Crystal & Space group & Functional & Remark & Density of states within about 0.2 eV of the Fermi energy [states/eV per atom] \\
\hline
cubic Au3IrN & Pm-3m & PBEsol & - & 0.677 \\
tetragonal Ag2CsSbTe4 & I-42m & r²SCAN+D3(BJ) & doubtful & 0.043 \\